DFT results

V7W6 [R-3m] was studied in DFT (r2SCAN), where its imaginary part of the interband dielectric function at 0.5 eV equals 88, its imaginary part of the interband dielectric function at 0.75 eV equals 50, its imaginary part of the interband dielectric function at 1 eV equals 46, its imaginary part of the interband dielectric function at 1.25 eV equals 37, its imaginary part of the interband dielectric function at 1.5 eV equals 33 and its imaginary part of the interband dielectric function at 2 eV equals 32.
Within DFT (r2SCAN), Sr4InSi3 [Pmm2] is found to have an imaginary part of the interband dielectric function at 0.5 eV of 5.8, an imaginary part of the interband dielectric function at 0.75 eV of 8.9, an imaginary part of the interband dielectric function at 1 eV of 9.7, an imaginary part of the interband dielectric function at 1.25 eV of 7.3, an imaginary part of the interband dielectric function at 1.5 eV of 9.3 and an imaginary part of the interband dielectric function at 2 eV of 11.
Ba4CaSn3O12 [Im-3m] was studied in DFT (r2SCAN), where its imaginary part of the interband dielectric function at 0.5 eV equals 6.4, its imaginary part of the interband dielectric function at 0.75 eV equals 2.9, its imaginary part of the interband dielectric function at 1 eV equals 2.0, its imaginary part of the interband dielectric function at 1.25 eV equals 0.75, its imaginary part of the interband dielectric function at 1.5 eV equals 0.70 and its imaginary part of the interband dielectric function at 2 eV equals 0.31.
Within DFT (r2SCAN), MgPd6Cu2 [P42/mnm] is found to have an imaginary part of the interband dielectric function at 0.5 eV of 105, an imaginary part of the interband dielectric function at 0.75 eV of 57, an imaginary part of the interband dielectric function at 1 eV of 38, an imaginary part of the interband dielectric function at 1.25 eV of 31, an imaginary part of the interband dielectric function at 1.5 eV of 24 and an imaginary part of the interband dielectric function at 2 eV of 16.